Computed values

transition-state theory on optB88-vdW//r2SCAN+rVV10 run on amorphous SiO2 with 4.1 OH per nm², carrying the product of O-H* + RuCpEt(CO)2 → O-Ru(C5H5)(CO)2* + C2H6, reaction Ru(C5H5)(CO)2* + H2 → RuH(CO)2* + CpH, 1.45 nm² cell, gas at 10 Pa (remark: not checked against measurements; one patch of a glass that a learned potential made; the precursor's own reaction is doubtful; the slab has a lower form; with estimated vibrations) finished: log10(k/s⁻¹) from the adsorbed state at 250 °C = -5.2
transition-state theory on rev-vdW-DF2//r2SCAN+rVV10 run on amorphous Si3N4, surface groups: 4.3 NH2/nm² + 4.3 NH/nm², reaction N-H* + Ru(PhEt)(Et-chd) → N-Ru(Et-chd)(PhEt·H)* (Ru(PhEt)(Et-chd) = (1-ethyl-1,4-cyclohexadiene)(ethylbenzene)ruthenium), in-plane cell area 1.16 nm², pressure of the gas 10 Pa (remark: this method missed its lab check on sticking probabilities; a lower path may exist; crowded by its periodic images; its edge-sharing tetrahedra may be unusually reactive; one patch of a glass that a learned potential made; the adsorbed and transition states count from slightly different forms of the surface; the reference surface relaxed to a lower form; the slab has a lower form; with estimated vibrations) finished: log10(k/s⁻¹) from the adsorbed state at 250 °C = -5.8
transition-state theory on optB88-vdW//r2SCAN+rVV10 run on clean Ru(0001) surface, reaction [CH3S]* + HfCp(NMe2)3 → NMe2* + [CH3S]Hf(C5H5)(NMe2)2 (HfCp(NMe2)3 = (cyclopentadienyl)tris(dimethylamido)hafnium) at a full inhibitor layer of methanethiol (bound by MeSH → CH3S* + ½ H2; 6.3 per nm²), less one molecule per cell,, in-plane cell area 1.57 nm², pressure of the gas 10 Pa (remark: not checked against measurements; an unconfirmed saddle; with estimated vibrations) finished: log10(k/s⁻¹) from the adsorbed state at 250 °C = -14.0
transition-state theory on HSE06-D3(BJ)//r2SCAN+rVV10 run on hydroxylated (-111) surface of monoclinic ZrO2, with 4.5 bridging OH groups per nm², reaction O-H* + MoCl5 → O-MoCl4* + HCl at a full inhibitor layer of butanethiol (bound by BuSH + OH* → C4H9S* + H2O; 3.0 per nm²), less one molecule per cell,, in-plane cell area 1.33 nm², pressure of the gas 10 Pa (remark: not checked against measurements; from a constrained structure, not a true saddle; the true top may be higher; with estimated vibrations) finished: log10(k/s⁻¹) from the adsorbed state at 400 °C = 1.8